1. (101) surface of α-cristobalite SiO2 with a single-silanol density of 4.9 nm⁻², C atom (in a molecule with no bond to the surface; bonded to 3 H and C; one of 3 alike) of intact adsorbed tBuNH2, adsorbate coverage of 0.61 per nm²: PBEsol ΔSCF on r2SCAN+rVV10 geometries (remark: its lab check passed, but had no case like this) core-level C 1s binding energy (from the vacuum level of the adsorbate-free surface, calibrated to one measured line) 290.42 eV
2. H-terminated GaP(001)-(2×2), reaction Ga(CH3)3(g) + H* → Ga(CH3)2* + CH4(g) (exchange with a surface group; the molecule's C atom bonds to the surface group's H atom, and the rest of the molecule stays on the surface) at a surface P atom, one H per dimer, 1.18 nm² cell: rev-vdW-DF2//r2SCAN+rVV10 (remark: not checked against measurements) reaction energy (from the separated reactants to the separated products) -0.97 eV, reaction energy (from the separated reactants to the separated products, at the best site found) -1.31 eV, reaction energy (from the separated reactants to the adsorbed products, before desorption) -1.13 eV
3. a bilayer of α-In2Se3-type Ga2Te3 (fourfold side down) midway between AbBcA BcCaB and AbBcA CaAbC stacking, sites lettered from the bottom, anions in capitals: optB86b-vdW (remark: not checked against measurements; rough, as the gap is nearly or fully closed; a layer's own planes slip at some shifts, so it may keep its form only by symmetry) electrostatic potential step (vacuum above minus below) -846.0 mV
4. amorphous GeS2, reaction Ge-S + H2S → Ge-SH + H-S of one molecule with one Ge-S bond, at one 2.21 Å bond picked as typical, with the attacked Ge bonded to 4 S, and the leaving S to 2 Ge at an angle of 98° to the bond: PBE0-D3(BJ) on r2SCAN+rVV10 geometries (remark: a learned potential made the glass) theoretical gap of the cell at Γ (before the molecule comes) 2.79 eV, theoretical gap of the cell at Γ (with the molecule beside it, before it reacts) 2.69 eV, theoretical gap of the cell at Γ (at the transition state) 2.77 eV, theoretical gap of the cell at Γ (in the product) 2.74 eV
5. hydroxylated (-111) surface of monoclinic HfO2 with 2.3 terminal OH/nm² and 2.3 bridging OH/nm², band of the O-H stretch of OH bonded to Al and Hf (one mode per cell) at the reacting site after the step O-H* + AlMe3 → O-AlMe2* + CH4, supercell cross-section 1.3 nm²: r2SCAN+rVV10 (remark: not checked against measurements; the product may have lower forms) infrared intensity (per cell, field normal to the surface) 1.6 km/mol
6. extra Ge atom in PSG with P:Si = 1:8, q = +3, midgap Fermi level, mean over the most stable site in each supercell: DFT-r2SCAN (remark: not checked against measurements; the glass is a bond-switching model) solution energy (against bulk Ge) 7.17 eV, solution energy (against a free Ge atom) 3.29 eV
7. gaseous FeI(CO)3, name: tricarbonyliodoiron: G0W0@ωB97X-D3(BJ)//ωB97X-D3(BJ) (remark: not checked against measurements; a ground state's spin is unsure) binding energy of occupied level 1 (counted from the highest, with levels of like energy grouped) 8.5 eV, binding energy of occupied level 2 (counted from the highest, with levels of like energy grouped) 8.5 eV, binding energy of occupied level 3 (counted from the highest, with levels of like energy grouped) 8.7 eV, binding energy of occupied level 4 (counted from the highest, with levels of like energy grouped) 8.7 eV, binding energy of occupied level 5 (counted from the highest, with levels of like energy grouped) 8.8 eV, binding energy of occupied level 6 (counted from the highest, with levels of like energy grouped) 9.3 eV
8. elemental ruthenium (P63/mmc), Pd randomly substituted for Ru, concentration of 3.1 per 100 host sites: r2SCAN on PBEsol geometries rough share of the projected density of states at the Fermi level (on Ru) 98 %, rough share of the projected density of states at the Fermi level (on Pd) 2 %
9. w-Al0.67Sc0.33N(0001) capacitor (Pt(111) electrodes, shorted, V = 0), 8 cation planes thick, ordered alloy with zigzag chains of the rarer cation, fcc Pt strained to fit the film, abrupt single-domain model, polarized from bottom to top, with one added N atom in the layer of cation plane 2 from the bottom, one per 55 Å², neutral cell: spin-polarized r2SCAN+rVV10 on geometries relaxed without spin (remark: not checked against measurements) formation energy of the added N (relative to N2 at 0 K, uncorrected) 2.63 eV
10. HF + HCl attack on the B-O bond of the borosilicate glass cluster B(OH)F-OSi(OH)3, aqueous phase, 1 M pre-complexed etchant, +3 explicit H2O, associative route: r2SCAN-D4/SMD//B3LYP-D4 (remark: this method missed its lab check) Gibbs energy of the reactant complex relative to the separated reactants (25 °C) 8.5 kJ/mol, Gibbs energy of the first transition state relative to the separated reactants (B-F forms and H transfer, 25 °C) 25.4 kJ/mol, Gibbs energy of the first intermediate relative to the separated reactants (adduct, 25 °C) -4.6 kJ/mol, Gibbs energy of the second intermediate relative to the separated reactants (adduct, 25 °C) -9.3 kJ/mol, Gibbs energy of the product complex relative to the separated reactants (25 °C) -4.7 kJ/mol
11. hydrogenated amorphous silicon (a-Si:H) containing 10% hydrogen (H12Si108 supercell), one H2 molecule, at one cell's bottleneck, in a ring of 13 Si atoms, centred 1.4 Å from the nearest atom of the undisturbed glass, closest contact H to H 1.62 Å: rev-vdW-DF2 on r2SCAN+rVV10 geometries (remark: not checked against measurements; a learned potential made the glass; for the intact gas, which may also react with the glass) barrier to permeation (highest point of the easiest path through the glass, relative to the free gas) 0.84 eV, barrier to diffusion (highest point of the easiest path through the glass, relative to the lowest site) 0.85 eV
12. gallium mononitride, Li_Ga-B_Ga complex, spin magnetic moments of 1 and 0 μB in charge states +1 and 0, respectively, metastable in charge state 0: DD-r2SCAN + one-dimensional multiphonon theory with HSE06 coupling (remark: the same atoms are lower as another defect; other routes probably dominate; such values missed their lab check badly, and real capture can be far faster) direct multiphonon capture cross-section at 300 K (electron capture at charge +1) 6.4e-18 cm²
13. non-crystalline Ga-Zn oxide of metal composition Ga:Zn = 2:1, O atom (bonded to 2 Ga and 1 Zn; 3.84 Å from the defect) at an O vacancy holding two H (charge +2; as one H on metal and a hydroxyl; the missing O was bonded to 2 Ga and 2 Zn; nearest metals Ga at 1.9 Å, Zn at 1.9 Å, Ga at 2.4 Å, Zn at 2.5 Å and Zn at 3.3 Å): LAK on r2SCAN geometries (remark: such values missed their lab check; a learned potential made the glass; the sign means little, as η is near 1) quadrupole coupling C_Q of ¹⁷O 4.32 MHz
14. cadmium(II) telluride, Os_Cd, μ_tot(q = +1) = 1 μB, μ_tot(q = 0) = 2 μB: DFT-r2SCAN (remark: the spin is unsure) mass-weighted displacement ΔQ between the charge states (+1/0) 7.38 amu^½ Å, largest displacement of an atom between the charge states (+1/0) 0.20 Å
15. copper dialuminide (I4/mcm), vacancy-mediated Ca diffusion, substituting for Al, as a complex with a vacant Al site: DFT-r2SCAN (remark: not checked against measurements) solute-vacancy binding energy (positive if they attract) 1.43 eV
16. tetragonal germanium oxide, vanadium-for-Ge substitution, μ_tot(q = 0) = 1 μB, μ_tot(q = -1) = 2 μB: r2SCAN + one-dimensional multiphonon theory with HSE06 coupling (remark: other routes probably dominate; such values missed their lab check badly, and real capture can be far faster) direct multiphonon capture cross-section at 300 K (electron capture at charge 0) 1.2e-21 cm², direct multiphonon capture cross-section at 300 K (hole capture at charge -1) 1.5e-24 cm²
17. pristine Ta-terminated θ-TaN (0001) surface, ordered monolayer of the carboxylic acid C13H26O2 (R-COOH → RCOO* + ½ H2, R = dodecyl): r2SCAN+rVV10 on rev-vdW-DF2 geometries (remark: not checked against measurements; the uncoated surface has a lower, rebuilt form; a small difference, which magnifies errors; at one density or more, a carboxylate has bent over, and binds through its carbon too) reaction energy per added molecule (on going from 3.84 to 4.48 per nm², negative if favourable) -3.5 eV, reaction energy per added molecule (on going from 4.48 to 5.38 per nm², negative if favourable) -1.7 eV
18. the gas-phase protolysis B(CH3)3 + CH3CH2OH → B(CH3)2(OCH2CH3) + CH4: CCSD(T)//ωB97X-D3(BJ) (remark: the same calculation in ωB97M-V missed its lab check on activation energies) activation enthalpy at 298 K (from separated reactants, singlet path) 77.7 kJ/mol
19. SiHCl2OH + H2O → SiCl2(OH)2 + H2 (gas-phase protonolysis): ωB97M-V//ωB97X-D3(BJ) Eckart tunneling factor at the highest transition state (100 °C) 4.2, Eckart tunneling factor at the highest transition state (200 °C) 2.2, Eckart tunneling factor at the highest transition state (300 °C) 1.7, Eckart tunneling factor at the highest transition state (400 °C) 1.4
20. the reaction H2O* → OH* + H* on Ir(211) precovered with 9.1 O per nm², 1.09 nm² cell: harmonic transition-state theory on RPBE//rev-vdW-DF2 (remark: the layer rearranges into a lower form than its reference; the layer rearranges into a higher form than its reference, and a lower one may exist; the layer has a lower arrangement that the search missed; the search may have missed a lower arrangement of the layer) log10 of the backward rate constant in s⁻¹ (300 °C, per site at unit coverages) 7.9
21. cubic yttrium(III) oxide (Ia-3), Hf_Y, charge 0, spin 1/2, on the Y site with 6 O at a mean 2.28 Å, about C1 symmetry, nucleus: O with 4 Y at 2.21 to 2.29 Å, 4.47 Å from the atom with the most spin: r2SCAN on HSE06 geometries (remark: in a test radical the isotropic part was over 25% off the all-electron value) isotropic ¹⁷O hyperfine coupling a -16.8 MHz, axial ¹⁷O hyperfine coupling b (A∥ = a + 2b) -3.91 MHz
22. non-crystalline In-Ga oxide of metal composition In:Ga = 1:1, O atom (bonded to 2 In and 2 Ga; to 1 In and 2 Ga without the defect; 3.08 Å from the defect) at an O vacancy (charge +2; the missing O was bonded to 3 In; nearest metals In at 2.7 Å, In at 2.7 Å, Ga at 2.8 Å, In at 2.9 Å and In at 3.2 Å): DFT-r2SCAN (remark: not checked against measurements; a learned potential made the glass; without the cell's charged background, about 0.2 eV higher per unit of positive charge; with the core hole its sign may differ) initial-state O 1s binding-energy shift (relative to its element's mean in the defect-free film) 0.68 eV, initial-state O 1s binding-energy shift (relative to the same atom without the defect) 0.24 eV
23. non-crystalline Ga-Zn oxide of metal composition Ga:Zn = 5:1, O atom (bonded to 3 Ga; 2.50 Å from the defect) at interstitial H (charge +1; as a hydroxyl; nearest metals Ga at 2.4 Å, Ga at 2.4 Å, Ga at 2.4 Å, Ga at 2.5 Å and Ga at 2.9 Å): LAK on r2SCAN geometries (remark: such values missed their lab check; a learned potential made the glass) quadrupole coupling C_Q of ¹⁷O 5.90 MHz
24. Cu(C6H6NO6)(H2O)2⁻ (aq), octahedral, doublet, ligand bound by 1 amine N and 3 carboxyl O; ligand, in any protonation state: nitrilotriacetate: ωB97M-V/SMD//B3LYP-D4 with 12 explicit outer waters total intrinsic atomic orbital charge on the outer waters -0.25 e